Calculated properties

tetragonal TiCrN₂(110) [#123], 8.4 Å thick film by r2SCAN (remark: doubtful: it includes the strain energy of another functional's geometry) => surface energy 1.4 J/m2
trigonal K₂PtSi₂(11-20) [#164], 8.6 Å thick film by PBEsol (remark: doubtful: it includes the strain energy of another functional's geometry) => surface energy 0.2 J/m2
rhombohedral In₂PSb(11-20) [#166], 6.0 Å thick film by PBEsol (remark: doubtful: it includes the strain energy of another functional's geometry) => surface energy 0.6 J/m2
WC-type niobium nitride(11-20), 7.3 Å thick film by PET-OMAD-S (machine-learned potential) => surface energy 2.8 J/m2
trigonal GaAl₂PAs₂(11-20) [#156], 5.9 Å thick film by LDA (remark: doubtful: it includes the strain energy of another functional's geometry) => surface energy 1.0 J/m2
hexagonal ThCd₃(0001) [#194], 7.3 Å thick film by PBEsol => surface energy 1.1 J/m2
wurtzite cadmium telluride(10-10), 12.1 Å thick film by PBE => surface energy 0.2 J/m2
delafossite copper indium oxide(10-10), 3.9 Å thick film by PBE => surface energy 1.1 J/m2
h-magnesium oxide(11-20), 8.8 Å thick film by rigid-ion Morse (force field) => surface energy 1.2 J/m2 [experimental value: MgO (Fm-3m): mean surface energy = 1 J/m² (298 K)]
In2CO [P-6m2], (11-20) surface, 5.8 Å film by LDA (remark: doubtful: it includes the strain energy of another functional's geometry) => surface energy 1.0 J/m2
BNbO4 [I41/amd], (110) surface, 4.4 Å film by MACE-MPA-0 (machine-learned potential) => surface energy 1.3 J/m2
orthorhombic Nb₂WRuN₃(100) [#44], 10.5 Å thick film by PET-MAD-S 1.6 (machine-learned potential) => surface energy 1.8 J/m2
orthorhombic PdNiGaAs(010) [#31], 5.6 Å thick film by PET-MAD-S 1.6 (machine-learned potential) => surface energy 1.2 J/m2
orthorhombic Ca₃SnH₂(110) [#63], 13.8 Å thick film by PET-OMat-S (machine-learned potential) => surface energy 0.6 J/m2
orthorhombic Pd₄Ni₂Si₃(010) [#38], 10.6 Å thick film by PBEsol => surface energy 2.1 J/m2
SnTiO4 [I41md], (110) surface, 9.5 Å film by rigid-ion Morse (force field) => surface energy 2.0 J/m2